Simulation summary

wurtzite GaN (P63mc), interstitial Pt, charge +1, spin 1/2, about C1 symmetry, nucleus: Ga with 4 N at 1.89 to 2.10 Å and 1 Pt at 2.45 Å, 2.45 Å from the atom with the most spin by DD-PBE0 on HSE06 geometries (remark: the sign means little, as η is near 1) -> ⁶⁹Ga quadrupolar coupling constant CQ 34.6 MHz
beta-Ga2O3 (C2/m), Be on Ga's site next to Ti on Ga's site, charge +1, spin 1/2, on the Ga site with 4 O at a mean 1.84 Å and the Ga site with 6 O at a mean 2.00 Å, about Cs symmetry, nucleus: Ga with 6 O at 1.91 to 2.10 Å, 2.1 Å from the atom with the most spin, mean of 2 alike by PBEsol on HSE06 geometries -> ⁶⁹Ga quadrupolar coupling constant CQ 16.2 MHz, ∫(ρ↑ − ρ↓) dV over the atom's Voronoi cell -0.006 electrons